DFT results

r2SCAN predicts that TiPdPr₂O₆ (space group P2₁/c) has a density of 6.87 g/cm³ and an energy above competing phases of 103 meV/atom. r2SCAN+U predicts that TaMnO₃F (space group P2₁) has a formation energy of -2.97 eV/atom.